PBEsol run on Hf2TaNbC4 in R-3m, No. 166 finished: density ρ = 12.21 g/cm3, decomposition energy (negative if stable) = 1 meV atom⁻¹, density of states at the Fermi energy = 0.29 per eV per atom
PBEsol run on Ba4Zr4Al14Te in P2/m, No. 10 finished: density ρ = 3.85 g/cm3, decomposition energy (negative if stable) = 125 meV atom⁻¹, density of states at the Fermi energy = 0.48 per eV per atom